| Formula | Case | Functional | Remark | Result |
|---|---|---|---|---|
| reconstructed amorphous Al2O3 with F | one impact of a neutral 25 eV Ar atom, incident along the normal, aimed at a point 0.1 Å from the middle of the widest gap between the top atoms, on a line that passes 0.39 Å from Al 1.4 Å below the top and 1.55 Å from O 0.9 Å below the top, slab at 0 K | r2SCAN molecular dynamics | not checked against measurements; one trajectory, not a mean; a learned potential made the glass | number of substrate bonds left broken 0.00 |
| an O vacancy with added 2 H near the interface of orthorhombic Hf0.5Zr0.5O2(100) on amorphous SiO2 | 0.6 Å into the amorphous SiO2 from interface 1 | HSE06 | one site in one model | net magnetic moment (spin only) in charge state 0 0.00 μ_B |
| (111) surface of germanium with one H atop every top-layer Ge atom | etch step I(g) → I (on its neighbour Ge), with the surface's Ge-Ge (the named bond) parted, which frees GeI3 (the first reaction of I• near the Ge-Ge back bond of (*Ge)GeI3), 1.25 nm² cell | RPBE//r2SCAN+rVV10 | r2SCAN+rVV10 missed its lab check on barriers; a barrierless path may exist; a lower path may exist; another bond may react more easily; semilocal DFT tends to lower or remove radicals' barriers; without the halogen atom's spin-orbit coupling | transition-state energy relative to the separated reactants 0.44 eV |
| clean monoclinic HfO2(-111) surface | C atom (in C8H24N4Ta; bonded to 3 H and N; one of 8 alike) of the adsorbed product of the step Ta(NMe2)5 → Ta(NMe2)4* + NMe2*, coverage 0.76 per nm² | r2SCAN ΔSCF on r2SCAN+rVV10 geometries | not checked against measurements; the product may have lower forms | C 1s core-level shift vs. C bonded to 3 H and N in gas-phase Ta(NMe2)5 0.25 eV; initial-state part of the C 1s shift (relative to C bonded to 3 H and N in gaseous Ta(NMe2)5) 1.26 eV; final-state (screening) part of the C 1s shift (relative to C bonded to 3 H and N in gaseous Ta(NMe2)5) -1.01 eV |
| amorphous indium gallium zinc oxide with an atomic ratio of In:Ga:Zn = 1:1:2 | Zn atom (bonded to 4 O; 3.38 Å from the defect) at an O vacancy holding one H (charge +1; as H on metal; the missing O was bonded to 1 Ga and 2 Zn; nearest metals Ga at 1.9 Å, Zn at 1.9 Å, Zn at 2.5 Å, Ga at 3.3 Å and Zn at 3.4 Å) | r²SCAN | such values missed their lab check; a learned potential made the glass | ⁶⁷Zn C_Q 33.4 MHz; EFG asymmetry parameter η 0.49 |
| dimerized Si(100) (2×1) with a monolayer of H, one on each dimer atom | C atom (in C4H10O2Sb; bonded to 3 H and C; one of 2 alike) of the adsorbed product of the step Si-H* + Sb(OEt)3 → Si-Sb(OEt)2* + EtOH, coverage 0.85 per nm² | PBEsol ΔSCF on r2SCAN+rVV10 geometries | not checked against measurements; the product may have lower forms; less sure, as electrons probably drifted into a level that the hole pulls down | core-level C 1s binding-energy shift (relative to C bonded to 3 H and C in gaseous Sb(OEt)3) -1.00 eV |
| amorphous La2Si2O7 network | reaction La-O + H2 → La-H + H-O of one molecule with one La-O bond, at one 2.64 Å bond picked as typical, with the attacked La bonded to 8 O, and the leaving O to 1 Si and 3 La at angles of 94°, 98° and 113° to the bond | rev-vdW-DF2 on r2SCAN+rVV10 geometries | not checked against measurements; a learned potential made the glass; the search is unsure in glasses with a metal | pre-reaction complex (PRC) formation energy from the free gas molecule and the empty glass host 0.10 eV |
| HF attack on a Zr(OH)3-OZr(OH)3 cluster representing ZrO2 with Zr–O bond rupture in aqueous medium | 4 further explicit waters, etchant at 1 mol/L, an alternative to the lowest path found, a path on which the metal first binds the new group | LC-ωPBE-D3(BJ)/SMD//B3LYP-D4 | this method missed its lab check; the metal has fewer neighbors than in many solids, so may react far more easily than its film; the metal may hold too few waters; ωB97M-V's barriers on metals are below measured ones; forms with a further bridge, which can be much lower, were left out | maximum Gibbs energy rise from the reactants or any minimum to a later transition state at 25 °C 52.3 kJ mol⁻¹ |
| bare GaAs(110) | C atom (in C4H10Ga; bonded to 3 H and C; one of 2 alike) of reacted GaEt3 (split into C4H10Ga (on As) and C2H5 (on Ga)), coverage 0.74 per nm² | HSE06 ΔSCF on r2SCAN+rVV10 geometries | its lab check passed, but had no case like this; other products may be lower | binding energy Eb of the carbon 1s level with respect to the vacuum level of the surface without adsorbates (calibrated to one measured line) 289.46 eV |
| crystalline BAs (F-43m) containing 3.12 S_As impurities per hundred As sites (1.1×10²¹ cm⁻³) | periodic array of neutral dopants, at the undoped r2SCAN lattice, no spin-orbit coupling | HSE06 on r2SCAN geometries | not checked against measurements | band velocity at EF normalised to the undoped value after correction for band folding by the dopant array 0.95; spectral weight retained by the unfolded band at EF 86 %; sulfur admixture in the band at the Fermi energy 7.2 %; band weight on replaced host atom (undoped, at FS) 1.7 % |
| gallium nitride GaN | indium-on-gallium substitution neighboring a boron-on-gallium substitution, charge +1, spin 1/2, about C1 symmetry, nucleus: B with 3 N at 1.51 to 1.54 Å, part of the defect, 2.78 Å from the atom with the most spin | DD-PBE0 on HSE06 geometries | - | a_iso(¹¹B) 0.12 MHz; ¹¹B anisotropic hyperfine constant b (A∥ = a + 2b) 0.61 MHz; ¹¹B nuclear quadrupole coupling eQV_zz/h 3.66 MHz; Voronoi spin population of the atom 0.000 electrons |
| first transition state in the aqueous cleavage of the Si-C bond of Si(OH)2F-CH3 (a cluster model of a low-k organosilicate) by water (helped by NH3) | 3 further explicit waters, etchant at 1 mol/L, associative path; at this point: Si-O forms and H transfer | ωB97M-V/SMD//B3LYP-D4 | - | WBI of the Si–C bond to the leaving group 0.76; intrinsic atomic orbital (IAO) charge on the Si center 1.82 e; intrinsic atomic orbital (IAO) charge of the departing carbon -0.93 e; bond order (Wiberg) of the nascent Si–O bond 0.37 |
| F on O's site in amorphous In-Zn oxide (In:Zn = 1:5) | mean over sites | HSE06 + transition-state theory with r2SCAN prefactors | a learned potential made the glass; not checked against measurements; a lower hop is often missed; one hop doesn't show how mobile it is | log₁₀ of the minimum-barrier F site-to-site hop rate (per s), charge +1, at 100 °C -9.1; log₁₀ of the minimum-barrier F site-to-site hop rate (per s), charge +1, at 250 °C -2.8; log₁₀ of the minimum-barrier F site-to-site hop rate (per s), charge +1, at 400 °C 0.7 |
| interstitial H near the interface of Hf0.5Zr0.5O2/SiO2 on Si(001) | 2.3 Å into the amorphous Hf0.5Zr0.5O2 from interface 2, the first interface of SiO2 with Hf0.5Zr0.5O2, bonded to 1 O at charge +1, bonded to 2 Hf at charge -1 | TASK | one site in one model; shallow levels aren't counted; includes a wider rearrangement of the stack | q(EF = E_VBM), Si 1 e; stable charge state with the Fermi level at the conduction band minimum of Si -1 e |
| a-InGaO (In:Ga = 1:1) | O atom (bonded to 3 In and 1 Ga; 3.30 Å from the defect) at interstitial H (charge +1; as a hydroxyl; nearest metals In at 2.6 Å, In at 2.6 Å, In at 3.0 Å, In at 3.4 Å and In at 3.4 Å) | LAK on r2SCAN geometries | such values missed their lab check; a learned potential made the glass | ¹⁷O quadrupole coupling constant (C_Q) -1.38 MHz |
| elementary step Al(CH3)2Cl* → Al(CH3)2* + Cl* over Al/Co-terminated CoAl(110) with 14.3 Al adatoms per nm² | 0.91 nm² cell | harmonic transition-state theory on rev-vdW-DF2 | this method missed its lab check on clean surfaces' barriers; further bonds break past the saddle | log10 of the reaction probability per incident gas molecule at 300 °C 0.0 |